Simulation summary

ordered In0.5Sc0.5N in I-42d, no. 122 by LDA -> harmonic average of the effective mass of holes over crystal directions 1.620 m_e
PbAg2Ba in R-3m, no. 166, with the lattice vectors of BaAg2Ga by PBE -> calculated band-gap energy 0.0 eV
WS2, sheet, uniaxial strain of +0.5% parallel to the shortest primitive vector by r2SCAN -> IP 5.9 eV
NiC3N4 in I-42m, no. 121, under an applied pressure of 4 GPa by PBE -> average volume per atom 6 A^3/atom